DFT results

- orthorhombic CuTe3ThTl [#62], temperature: 300: Boltzmann equation in the hybrid HSE06 mean phonon thermal conductivity at 300 K from Boltzmann transport with the HSE06 hybrid functional 0.55 W/mK, lattice thermal conductivity along the least conductive direction at 300 K (BTE, HSE06) 0.51 W/mK, lattice thermal conductivity anisotropy ratio κ_max/κ_min at 300 K (BTE, HSE06) 1.26, mode-averaged relative phonon linewidth ⟨Γ/ω⟩ (HSE06 + BTE, 300 K) 6.20 %, coherence fraction κC/κL at 300 K (HSE06, BTE) 24.40 %
- Li2Zn3GeP4 [P-42m], (110) surface: DFT (r2SCAN) surface energy σ 0.70 J m-2